Within ωB97M-V//ωB97X-D3(BJ), the gas-phase dissociative ionization e⁻ + ZnCpMe → ZnMe + Cp⁺ + 2 e⁻ (remark: not checked against measurements) is found to have a thermochemical reaction threshold ΔE(0 K) of 11.41 eV.